Calculated properties

Q: What does HSE06 on r²SCAN geometries give for an O atom (bonded to 2 Ga and 1 Zn at 1.82 to 1.97 Å) in low-density a-InGaZnO<sub>4</sub> model with ρ = 5.53 g·cm⁻³ (defect-free, quenched sample 7) (remark: such values missed their lab check; a learned potential made the glass)?
A: The ¹⁷O QCC (C_Q) is 6.02 MHz.